First-principles data

Calculations on V2WSiGe5 (P1) (-3.6% uniaxial strain along [010], other dimensions held) with DFT (r2SCAN) (remark: doubtful) yield an energy difference ΔE with respect to the unstrained lattice of 19.97 meV/atom.

Calculations on C40 CrSi2 (P6222, no. 180) (+0.75% (0001) biaxial strain) with DFT (r2SCAN) yield an energy difference ΔE with respect to the unstrained lattice of 1.868 meV/atom and an average of the two in-plane principal stresses (tension taken as positive) of 3.390 GPa.